First-principles data

At the r2SCAN level, monoclinic ordered Cd0.4Zn0.6O (space group C2, No. 5) shows a magnetic moment of 0.0 Bohr magnetons per atom.

According to r2SCAN, tetragonal Ti5W3In2 intermetallic (space group P4/m, No. 83) has a magnetic moment of 0.0 Bohr magnetons per atom.

According to r2SCAN, Fe6H (space group P4/mmm) has a magnetic moment of 2.2 Bohr magnetons per atom.

At the r²SCAN+U level, AgNiFe4F15 (space group P21/m) shows a magnetic moment of 0.0 Bohr magnetons per atom.

At the r²SCAN+rVV10 level, monoclinic calcium hafnium arsenide Ca4HfAs4 (space group C2/c, No. 15) shows a magnetic moment of 0.0 Bohr magnetons per atom.

At the r²SCAN+rVV10 level, tetragonal yttrium nickel titanium sulfide YNiTiS5 (space group P4/nmm, No. 129) shows a magnetic moment of 0.0 Bohr magnetons per atom.

According to r²SCAN+rVV10, In2SnO5 (space group Pnma) has a magnetic moment of 0.0 Bohr magnetons per atom.

At the r2SCAN level, orthorhombic lutetium molybdenum germanide LuMoGe (space group Pnma, No. 62) shows a magnetic moment of 0.0 Bohr magnetons per atom.

At the r²SCAN+rVV10 level, ZnGaSe2 (space group Cmc21) shows a magnetic moment of 0.0 Bohr magnetons per atom.

At the r²SCAN+U level, orthorhombic AgCuFeCrO4 (space group Pmc21, No. 26) shows a magnetic moment of 0.0 Bohr magnetons per atom.

At the r2SCAN level, Hf5MoN6 (space group C2/m) shows a magnetic moment of 0.0 Bohr magnetons per atom.

At the r2SCAN level, spinel ZnCo2S4 shows a magnetic moment of 0.0 Bohr magnetons per atom.

According to r²SCAN+rVV10, orthorhombic MgAlPO (space group Pna21, No. 33) has a magnetic moment of 0.0 Bohr magnetons per atom.

At the r²SCAN+rVV10 level, rhombohedral potassium yttrium selenide KYSe2 (space group R-3m, No. 166) shows a magnetic moment of 0.0 Bohr magnetons per atom.

At the r²SCAN+rVV10 level, H-form P4O10 shows a magnetic moment of 0.0 Bohr magnetons per atom.

At the r2SCAN level, Co3Ni3C (space group P-3m1) (remark: the magnetic order is undecided) shows a magnetic moment of 1.1 Bohr magnetons per atom.

At the r²SCAN+rVV10 level, Sn3S4 (space group C2/m) shows a magnetic moment of 0.0 Bohr magnetons per atom.

According to r2SCAN, orthorhombic barium gallium titanium nitride Ba3GaTiN4 (space group Cmcm, No. 63) (remark: the magnetic order is undecided) has a magnetic moment of 0.1 Bohr magnetons per atom.

According to r2SCAN, tetragonal barium titanium tantalum oxide Ba4TiTa3O12 (space group P4/mmm, No. 123) has a magnetic moment of 0.0 Bohr magnetons per atom.

At the r2SCAN level, Fe5GeSi4 (space group P-3m1) shows a magnetic moment of 0.0 Bohr magnetons per atom.

At the r²SCAN+rVV10 level, CuTaWO7 (space group C2/c) shows a magnetic moment of 0.0 Bohr magnetons per atom.

According to r²SCAN+U, monoclinic nickel chromium zirconium oxide NiCr2ZrO6 (space group Pc, No. 7) has a magnetic moment of 0.1 Bohr magnetons per atom.

According to r2SCAN, Co3Si (space group Fm-3m) has a magnetic moment of 1.1 Bohr magnetons per atom.

At the r2SCAN level, orthorhombic titanium cobalt boride TiCoB (space group Pnma, No. 62) shows a magnetic moment of 0.0 Bohr magnetons per atom.